Calculated properties

Calculations on Ga3Al2As3Te3 [P31m, trigonal] with r2SCAN yield an enthalpy of formation of -0.4 eV per atom.